When gaseous Mo(CO)4(PMe3) (name: tetracarbonyl(trimethylphosphine)molybdenum) is calculated with ωB97X-D3(BJ), the largest C-Mo-P angle is 178 degrees.
When Ni(allyl)(g) + e⁻ → Ni(g) + allyl⁻(g) is calculated with B2GP-PLYP-D3(BJ)//ωB97X-D3(BJ) (remark: not checked against measurements), the thermochemical threshold energy at 0 K is 1.45 eV.
We ran vdW-DF2 on MeOH adsorbed on Mo(110), with half a layer of O in threefold hollows (2×1) (coverage 0.89 per nm², intact) (remark: not checked against measurements) and found that its adsorption energy (negative if bound) is -0.69 eV.
When a complex of a Cl-for-C substitution and a C-on-Si antisite defect in 4H-SiC (P6$_{3}$mc, hexagonal) (4H polytype, charge +3, Cs symmetry, local vibrational mode: the 2nd highest of 4) is calculated with HSE06 at r²SCAN's lattice (remark: may lie within the host's longitudinal optical band), the harmonic wavenumber is 1021 cm-1.